Computed values

Al6 Mn5 (Immm); GGA-PBEsol; density: 4.940 g/cm³; mean distance to the nearest neighbour: 2.494 Å; lattice constant a: 4.096 Å; lattice constant b: 5.963 Å; lattice constant c: 12.02 Å; mean distance from the Al site to its first shell of neighbours: 2.679 Å
Co5 Hf6 Mo1 (Immm); r²SCAN; density: 12.54 g/cm³; mean distance to the nearest neighbour: 2.738 Å; lattice constant a: 4.505 Å; lattice constant b: 6.356 Å; lattice constant c: 13.52 Å; mean distance from the Hf site to its 14 nearest neighbours: 2.939 Å
Co1 Ni3 Pt4 (C2/m); GGA-PBEsol; density: 16.39 g/cm³; mean distance to the nearest neighbour: 2.597 Å; lattice constant a: 8.132 Å; lattice constant b: 3.779 Å; lattice constant c: 7.566 Å; β of the conventional cell: 117.7 °
ordered In₀.₅Ga₀.₅As₀.₂₅Sb₀.₇₅ (R3̄m); r²SCAN; density: 6.819 g/cm³; mean distance to the nearest neighbour: 2.832 Å; lattice constant a: 4.069 Å; lattice constant c: 41.24 Å; mean distance from the As site to its 6 nearest neighbours: 2.828 Å